First-principles data

RPBE//r2SCAN+rVV10 predicts that the reaction N-InMe2* + N2H4 → N-InMe(NHNH2)* + CH4 (co-reactant's ligand exchange; following N-H* + InMe3 → N-InMe2* + CH4; the grafted In is bonded to one N and two NH2 of the surface) on β-Si₃N₄(0001) (NH₂: 6.0/nm², NH: 6.0/nm²) (1.50 nm² supercell) (remark: r2SCAN+rVV10 missed its lab check on barriers; other bonds change too) has an energy barrier relative to the adsorbed reactants of 1.92 eV.

r2SCAN+rVV10 gives the reaction O-SiH3* + MeNH2 → O-SiH2(NHMe)* + H2 (co-reactant's ligand exchange; following O-H* + SiH3(NiPr2) → O-SiH3* + HNiPr2; the grafted Si is bonded to one O of the surface) on α-cristobalite SiO2(101) with 4.9 single silanols per nm² (1.63 nm² cell) (remark: this method missed its lab check on barriers; a higher saddle may lie on the way) an energy barrier relative to the adsorbed reactants of 1.25 eV, a transition-state energy relative to the separated reactants of 0.35 eV and a transition-state energy relative to the adsorbed products of 1.25 eV.

ωB97M-V//r2SCAN+rVV10 with a CCSD(T) cluster correction predicts that the reaction SiHCl3(g) + H* → SiHCl2* + HCl(g) (exchange with a surface group; the two bonds swap partners) at a surface Ge atom on hydrogen-terminated Ge(001)-2×1 surface (2.56 nm² surface cell) (remark: not checked against measurements) has an activation barrier relative to the adsorbed state of 2.03 eV, a transition-state energy relative to the separated reactants of 1.62 eV, a barrier for the back reaction of the adsorbed products of 1.49 eV and an energetic span δE, max(Ej − Ei) with state j after state i, desorption included of 2.03 eV.